Computed values

We ran PBEsol on HSE06 geometries on a H interstitial neighboring O-site N in m-HfO₂ (charge -1, spin 1/2, on the O site with 3 Hf at a mean 2.08 Å, about C1 symmetry, nucleus: Hf with 7 O at 2.05 to 2.26 Å, 5.71 Å from the atom with the most spin) (remark: this charge is never the stable one) and found that its N↑ − N↓ in the atom's Voronoi cell is 0.015 electrons.